* monoclinic HfO2, Mg substituting for Hf, charge 0, atom: Hf with 6 O at 2.04 to 2.20 Å, 3.7 Å from the defect: HSE06 ΔSCF on r²SCAN geometries (remark: such values missed their lab check, which had only other elements; the frozen core may make Hf's shifts 10 to 20% too large) ΔEB(Hf 4f) relative to the perfect crystal 0.11 eV
* monoclinic HfO2(001) film on an amorphous SiO2 substrate, Hf atom (bonded to 6 O at 2.10 to 2.52 Å and 1 Hf at 3.81 Å; 1.9 Å from the defect's centre; 1.4 Å into the monoclinic HfO2 from the interface) at an O vacancy (charge -1; spin moment 1 μB; 1.5 Å into the monoclinic HfO2 from the interface) in a stack: r²SCAN ΔSCF on HSE06 geometries (remark: atoms' shifts narrowly missed their lab check; one small model of the interface; the mean of any spin-split line; the frozen core made Hf's shifts 21% too large in test molecules) Hf 4f XPS peak shift on the binding-energy scale, measured from the mean position inside the defect-free monoclinic-phase HfO2 -1.38 eV